Calculated properties

triclinic AlBa₂S₄(100) surface in No. 2, S-terminated, with AlS beneath / r2SCAN+rVV10 / isotropic surface stress f (tensile positive): 0.3 N/m
Y5GaS9 in P-1, (010) surface, ending in Y over Ga / r2SCAN+rVV10 / isotropic surface stress f (tensile positive): -0.1 N/m
hexagonal NbSe₂Sn(101̄1) surface in No. 194, terminated by a half-occupied layer of Sn, with Se beneath / r²SCAN / isotropic surface stress f (tensile positive): -0.2 N/m
orthorhombic Ba₂In₄Pd₅(111) surface in No. 69, terminated by a half-occupied layer of Pd, with Ba beneath / r²SCAN / isotropic surface stress f (tensile positive): 0.9 N/m
orthorhombic La₂Ni₃(010) surface in No. 64, La-terminated, with Ni beneath / r²SCAN / isotropic surface stress f (tensile positive): 1.3 N/m
SrPd2Al5 in Immm, (011) surface, ending in half a plane of Sr over Al / r²SCAN / isotropic surface stress f (tensile positive): 1.1 N/m
tetragonal La₂O₅Se₂Zr₂(001) surface in No. 139, Se-terminated, with La beneath / r²SCAN / isotropic surface stress f (tensile positive): 1.4 N/m
monoclinic K₂MoO₃S(100) surface in No. 12, K-terminated, with O beneath / r²SCAN / isotropic surface stress f (tensile positive): 0.1 N/m
TiIrP in Pnma, (001) surface, ending in Ti over P / r²SCAN / isotropic surface stress f (tensile positive): 3.8 N/m
monoclinic lead(II) phosphate(100) surface in No. 15, terminated by a half-occupied layer of Pb, with O beneath / r²SCAN / isotropic surface stress f (tensile positive): 0.2 N/m
SrAu2Al in Pnma, (101) surface, ending in Sr over Au / r²SCAN / isotropic surface stress f (tensile positive): 0.4 N/m
Sc6O in P-31m, (2-1-11) surface, ending in 3 Sc over O / r²SCAN / isotropic surface stress f (tensile positive): 0.8 N/m
CaHgPb in P63/mmc, (0001) surface, ending in half a plane of Ca over HgPb / r²SCAN / isotropic surface stress f (tensile positive): 0.6 N/m
silver subfluoride (Ag₂F), (101̄0) facet, terminated by a half-occupied layer of F, with Ag beneath / r²SCAN / isotropic surface stress f (tensile positive): 0.8 N/m
rhombohedral COZr₂(101̄1) surface in No. 166, terminated by a half-occupied layer of O, with Zr beneath / r²SCAN / isotropic surface stress f (tensile positive): 0.7 N/m
tetragonal Al₂PdRu(100) surface in No. 123, terminated by a half-occupied layer of Al, with RuPd beneath / r²SCAN / isotropic surface stress f (tensile positive): 1.4 N/m